## AuCa6Sb2(10-10) surface [P-62m, hexagonal], 14.2 Å film
DFT-PBEsol results
remark: doubtful: the k-mesh, or the interpolation on it, may be too coarse
density of states within about 0.2 eV of the Fermi energy: 0.364 states/eV per atom

## BrCoFeP [Pmm2, orthorhombic]
r2SCAN+rVV10 results
density of states within about 0.2 eV of the Fermi energy: 0.639 states/eV per atom
average Fermi velocity: 2.408 10⁵ m/s

## InPtSr(001) surface [P213, cubic], 10.5 Å film
DFT (LDA) results
density of states within about 0.2 eV of the Fermi energy: 0.484 states/eV per atom

## As2C2HfTa3 [P3m1, trigonal]
HISS results
density of states within about 0.2 eV of the Fermi energy: 0.202 states/eV per atom

## NbRh3Ti2(110) surface [P4/mmm, tetragonal], 6.2 Å film
DFT-r2SCAN results
density of states within about 0.2 eV of the Fermi energy: 0.783 states/eV per atom

## AgHf6Sb2, (10-10)-cut slab, about 13 Å thick (on the ordered crystal's own axes), with Ti for the outermost Hf
DFT-HSE06 results
density of states within about 0.2 eV of the Fermi energy: 0.447 states/eV per atom
spin polarization P close to the Fermi level: -1.40 %
largest on-site spin moment: 1.643 μ_B

## Ru6V5Zn(010) surface [Cmmm, orthorhombic], 18.9 Å film
HISS results
density of states within about 0.2 eV of the Fermi energy: 0.586 states/eV per atom

## RuB [Immm], (010) surface, 12.3 Å film
DFT-HSE06 results
density of states within about 0.2 eV of the Fermi energy: 0.316 states/eV per atom

## HgTl [Pm-3m], (110) surface, 13.3 Å film
SG4 results
density of states within about 0.2 eV of the Fermi energy: 0.432 states/eV per atom

## NbPdSi(110) surface [Pnma, orthorhombic], 9.7 Å film
r2SCAN+rVV10 results
density of states within about 0.2 eV of the Fermi energy: 0.610 states/eV per atom

## Au2Mg3Pt(101) surface [P4/mmm, tetragonal], 6.0 Å film
r2SCAN+SOC results
density of states within about 0.2 eV of the Fermi energy: 0.349 states/eV per atom

## NbPdGa [I4mm], (110) surface, 10.2 Å film
DFT-HSE06 results
density of states within about 0.2 eV of the Fermi energy: 0.468 states/eV per atom

## As2CoCr [Pmn21, orthorhombic]
HISS results
density of states within about 0.2 eV of the Fermi energy: 0.294 states/eV per atom
spin polarization P close to the Fermi level: 25.96 %
largest on-site spin moment: 2.960 μ_B

## CaFe2Si2(101) surface [I4/mmm, tetragonal], 3.6 Å film
DFT (LDA) results
density of states within about 0.2 eV of the Fermi energy: 1.005 states/eV per atom
largest on-site spin moment: 2.012 μ_B

## AgAu5Pd6(001) surface [P2/m, monoclinic], 6.9 Å film
DFT-PBEsol results
density of states within about 0.2 eV of the Fermi energy: 0.871 states/eV per atom

## Co2Ni3 [I4/mmm, tetragonal]
r2SCAN+rVV10 results
density of states within about 0.2 eV of the Fermi energy: 0.779 states/eV per atom
spin polarization P close to the Fermi level: -62.46 %
largest on-site spin moment: 1.978 μ_B

## Ca2MgAu [P4/mmm], (110) surface, 5.1 Å film
r2SCAN+SOC results
remark: doubtful
density of states within about 0.2 eV of the Fermi energy: 0.798 states/eV per atom

## Co(0001) surface [P6/mmm, hexagonal], 5.6 Å film
DFT (LDA) results
density of states within about 0.2 eV of the Fermi energy: 1.277 states/eV per atom
spin polarization P close to the Fermi level: -56.32 %
largest on-site spin moment: 1.908 μ_B

## CoNiSi3Ta(11-20) surface [R3m, rhombohedral], 5.8 Å film
SOGGA results
density of states within about 0.2 eV of the Fermi energy: 0.445 states/eV per atom

## MoSiTa(001) surface [Pnma, orthorhombic], 8.0 Å film
DFT (LDA) results
density of states within about 0.2 eV of the Fermi energy: 0.745 states/eV per atom

## Cu3Zr(0001) surface [P63/mmc, hexagonal], 10.4 Å film
DFT-HSE06 results
density of states within about 0.2 eV of the Fermi energy: 0.607 states/eV per atom

## AgCaSr [I4mm, tetragonal]
DFT-r2SCAN results
density of states within about 0.2 eV of the Fermi energy: 0.821 states/eV per atom
average Fermi velocity: 4.420 10⁵ m/s

## AgMg5Sn4(110) surface [P4/mmm, tetragonal], 7.0 Å film
DFT-PBEsol results
remark: doubtful
density of states within about 0.2 eV of the Fermi energy: 0.486 states/eV per atom

## HfGeTe [P4/nmm], (100) surface, 9.6 Å film
rev-vdW-DF2 results
density of states within about 0.2 eV of the Fermi energy: 0.327 states/eV per atom